Simulation summary

r2SCAN gives Hf₂YN₃ (No. 164) a plasma frequency of 6.8 eV, a root mean square electron velocity on the Fermi surface of 0.95 ×10⁶ m/s, a logarithmic average phonon frequency ω_log of 29 meV, an Allen–Dynes root-mean-square phonon frequency ω_2 of 40 meV, a product λ⟨ω²⟩ of electron-phonon coupling strength and mean-square phonon energy of 970 meV² and an energy below which phonons contribute 50% of the EPC constant λ of 24 meV.
r2SCAN gives YNaSiS₄ (No. 4) a square root of the a-axis mean-square displacement of Si at 298 K of 0.091 angstrom, an rms displacement of Si along the b axis at 298 K of 0.104 angstrom, an rms vibrational amplitude of silicon in the c direction at 298 K of 0.109 angstrom, a square root of the a-axis mean-square displacement of S at 298 K of 0.105 angstrom, an rms displacement of S along the b axis at 298 K of 0.126 angstrom and an rms vibrational amplitude of sulfur in the c direction at 298 K of 0.116 angstrom.